First-principles data

SnGeSi2O8 in Cmm2, +1.2% uniaxial strain along [100] / HSE06@PBE / computed direct band gap: 4.296 eV
pyrochlore yttrium pyrogermanate in Fd-3m, No. 227 / r2SCAN / computed direct band gap: 4.223 eV
ZrPdSn in F-43m, +0.75% biaxial strain in the (111) plane / PBE / computed electronic band gap: 0.40 eV
α-germanium selenide, +0.75% [001] uniaxial strain / LDA (remark: doubtful: it relaxed to a cell whose proportions differ from the given one's by over 8%) / m_e*: 0.17 mₑ
RuCoNiGe6 in P3m1 / MACE-MPA-0 (machine-learned potential) / second-order elastic constant C44: 33.90 GPa
Ga4PAs3 in Amm2, +3% biaxial strain in the (001) plane / PBEsol (remark: without LO-TO splitting) / top zone-centre optical mode: 324 cm-1
Ga2ScAlO6 in R3, No. 146, ordering with R3 symmetry, 75% of pairs unlike / PBEsol / a-axis lattice constant: 5.019 angstrom / unit cell dimension c: 13.53 angstrom / crystallographic density D_x: 5.187 g/cm³ / average nearest-neighbor distance: 1.922 angstrom
ScTaO4 in P21/c, -1.2% biaxial strain in the (001) plane / PBE / E(ε) − E(0): 3.486 meV/atom / avg. in-plane stress (+ = tension): -3.588 GPa
K3V8O17 in Cm, No. 8 / PBE+U / formation enthalpy: -2.47 eV atom⁻¹
Tl2Ga2SSe3 in P3m1, No. 156 / PBE+D3(BJ) / crystallographic density D_x: 6.362 g/cm³ / average nearest-neighbor distance: 2.574 angstrom / a-axis lattice constant: 3.912 angstrom / unit cell dimension c: 16.09 angstrom / average Tl-site bond length (4 nearest neighbors): 2.640 angstrom
NiCuAl2 in P4/mmm / PW91 / formation enthalpy: -0.45 eV atom⁻¹
Ga2SeS in P-6m2, No. 187 / GW (G₀W₀@PBE) / computed direct band gap: 2.101 eV
L10 iron platinum, (001) in-plane biaxial strain of +0.5% / PBEsol / out-of-plane strain ε_⊥ for the (001) orientation: -0.515 %
HfSiC2 in P63mc / PET-OMat-S+D3(BJ) (machine-learned potential) / polycrystalline shear modulus in the Voigt-Reuss-Hill approximation: 51.67 GPa / Hill-averaged Young's modulus: 140.5 GPa / second-order elastic constant C11: 272.8 GPa / second-order elastic constant C12: 113.0 GPa / second-order elastic constant C13: 94.78 GPa / second-order elastic constant C33: 360.1 GPa
Sc3In2N5 in C2/m, No. 12 / MACE-MPA-0 (machine-learned potential) / formation enthalpy: -1.05 eV atom⁻¹
1T-TiSe2 in P-3m1 / optB88-vdW / electronic DOS in a window of about ±0.2 eV centered on the Fermi energy: 0.247 states/eV per atom / mean carrier speed at the Fermi energy: 3.154 10⁵ m/s